Calculated properties

compound; space group; method; Sr-projected ⟨ωph⟩ [cm^-1]; Ga-projected ⟨ωph⟩ [cm^-1]; O-projected ⟨ωph⟩ [cm^-1]
SrGa4O7; Pmn21; r²SCAN; 94; 252; 462